DFT results

formula  case  theory  remark  result
transition state of the gas-phase abstraction Cu(hfac)(vtms) + OH → Cu(Si(CH2)(CH3)2(CHCH2))(hfac) + H2O  doublet path; hfac: hexafluoroacetylacetonate, vtms: vinyltrimethylsilane, SiC5H12  ωB97X-D3(BJ)  -  breaking C–H bond length 1.38 Å; bond order (Mayer) of the C–H bond undergoing cleavage 0.43; forming O–H bond length 1.28 Å; forming-bond O-H Mayer BO 0.39
hydroxylated α-cristobalite SiO2(101) (single silanols, 4.9 OH/nm²)  band of the antisymmetric Hf-Cl stretch of Cl bonded to Hf (one mode per cell) at the reacting site after the step Ta-O-H* + HfCl4 → Ta-O-HfCl3* + HCl (earlier: TaCl5 binds at O-H and loses Cl as HCl, then H2O replaces the grafted group's Cl with OH, releasing HCl (four times)), 1.6 nm² cell  rev-vdW-DF2  not checked against measurements; the product may have lower forms; less sure, as it couples to atoms that were held  IR band intensity per simulation cell (electric field along the surface normal) 3.5 km/mol